First-principles data

Crystal  Space group  Method  Average distance between Bi and its 4 nearest neighbours [angstrom]
AsBiPb2Sb2Zn2  P1, #1  r²SCAN  2.861